formula & system & theory & remark & result \\
\hline
am-Ga$_{2}$O$_{3}$ & O atom (bonded to 3 Ga at 1.86 to 1.94 Å), melt-quench model no. 7, without defects & HSE06 on r²SCAN geometries & such values missed their lab check; a learned potential made the glass & quadrupole coupling C_Q of ¹⁷O 5.31 MHz \\
atomic I adsorbate on the Si termination of Mo$_{3}$Si(110) after preadsorption of Cl to an areal density of 8.9 atoms/nm² & A = 1.35 nm² & optB88-vdW//rev-vdW-DF2 & the same calculation in rev-vdW-DF2 missed its lab check on clean surfaces; the layer rearranges into a higher form than its reference, and a lower one may exist & adsorption energy (negative if bound) -1.05 eV; change in adsorption energy from the clean surface (positive if weaker) 1.50 eV \\
Hf(CH3)Cp2 adsorbed on Si-terminated HfSi(210) (axes b < c < a) & - & optB88-vdW//rev-vdW-DF2 & the same calculation in rev-vdW-DF2 missed its lab check & formation energy (against Hf(s), CH4(g) and H2(g)) 8.75 eV \\
the product complex of the gas-phase ligand exchange Rh(CH3)F5 + Al(CH3)3 → Rh(CH3)2F4 + Al(CH3)2F & quartet & r²SCAN-D4//ωB97X-D3(BJ) & not checked against measurements; a species has a lower, rearranged form; a species is a high-lying quartet, not what would really form & enthalpy at 298 K relative to the separated reactants -487.6 kJ/mol \\